Simulation summary

Crystal; System; Functional; Remark; Calculated E_gap (counting any defect levels) [eV]
t-phase HfO2 (space group P42/nmc) with 3.12 cation% La and 3.12 cation% Ta; fully relaxed Hf30LaTaO64 supercell, one special quasi-random structure; r²SCAN; "not checked against measurements; the tetragonal cell is distorted, and is tetragonal only on average"; 4.5